Calculated properties

AlNi12Ti3 [P-6m2] by DFT (PBE) => energy of formation -0.5 eV per atom
VMoAs2 [P3m1] by DFT (PBE) => energy of formation -0.3 eV per atom
Ni6Cr2P3 [Pmmn] by DFT (PBE) => energy of formation -0.4 eV per atom
Ti2Pt2GeSi3 [Pm] by optB86b-vdW (remark: doubtful: it includes the strain energy of another functional's geometry) => energy of formation -0.5 eV per atom
PbSi6C5Ge2 [R3m] by DFT (PBE) (remark: doubtful: it includes the strain energy of another functional's geometry) => energy of formation 0.4 eV per atom
MnFeV2O7 [C2] by DFT (PBE) => energy of formation -2.0 eV per atom
PtTiSi4 [R-3m] by LAK (remark: doubtful: it includes the strain energy of another functional's geometry) => energy of formation -0.3 eV per atom
YGe2SbTe5 [P3m1], P3m1 ordering, 10% unlike pairs by DFT (r2SCAN) (remark: doubtful: it includes the strain energy of another functional's geometry) => energy of formation -0.4 eV per atom
Ag2TeO3 [Pma2] by rev-vdW-DF2 => energy of formation -0.6 eV per atom
TiHfSi2O8 [I-4m2] by DFT-LDA (remark: doubtful: it includes the strain energy of another functional's geometry) => energy of formation -3.4 eV per atom
ordered In0.5Sc0.5N [P3m1] by PET-OMAD-S (machine-learned potential) => energy of formation -0.9 eV per atom
Pd2Ge [P6_3/mmc] by DFT (PBE) => energy of formation -0.4 eV per atom
TaVN2 [P-3m1] by DFT (PBEsol) => energy of formation -1.1 eV per atom
Ga4P2AsSb [Pmm2] by SevenNet-l3i5 (machine-learned potential) => energy of formation -0.3 eV per atom
Ni2CoRuSi8 [Cmmm] by DFT (PBE) => energy of formation -0.4 eV per atom
ZrHf5N6 [P4/mmm] by DFT (PBE) (remark: doubtful: it includes the strain energy of another functional's geometry) => energy of formation -1.8 eV per atom